1. Sr$_{2}$ZnN$_{2}$ (I4/mmm): r2SCAN+rVV10 bulk modulus 75 GPa
2. Zr5CuBi3 (P63/mcm): r²SCAN bulk modulus 111 GPa
3. titanium tin carbide MAX phase: r²SCAN bulk modulus 146 GPa [experiment: bulk modulus 152 GPa (MAX phase)]
4. Sc$_{4}$Pt$_{7}$Ge$_{6}$ (Im$\bar{3}$m): r²SCAN bulk modulus 157 GPa
5. V$_{3}$Zn$_{2}$N (P4$_{1}$32): r²SCAN bulk modulus 210 GPa
6. Nd$_{2}$MgZnAs$_{2}$O$_{2}$ (P$\bar{4}$m2): r2SCAN+rVV10 bulk modulus 78 GPa
7. Ni$_{2}$O(PO$_{4}$) (Pnma): r²SCAN bulk modulus 159 GPa
8. MgIn2GeN4 (Pc): r²SCAN bulk modulus 150 GPa
9. SrHfO$_{3}$ (strontium hafnate) (Pnma): r²SCAN bulk modulus 167 GPa
10. Pt$_{3}$PbSnSe$_{2}$ (R$\bar{3}$m), no spin: r2SCAN+rVV10 bulk modulus 69 GPa
11. rocksaline MgMoN$_{2}$: r²SCAN bulk modulus 264 GPa
12. CsBa$_{2}$Cr$_{2}$F$_{11}$ (I4/mmm): r2SCAN+U bulk modulus 43 GPa
13. Ga3Pd2Ce (P6/mmm, hexagonal): r2SCAN+rVV10 bulk modulus 117 GPa
14. Os3Rh (P-6m2): r²SCAN bulk modulus 384 GPa
15. Hf$_{3}$InC (Pm$\bar{3}$m): r²SCAN bulk modulus 152 GPa
16. Cd$_{2}$Ga$_{2}$Se$_{5}$ (P2$_{1}$): r2SCAN+rVV10 bulk modulus 40 GPa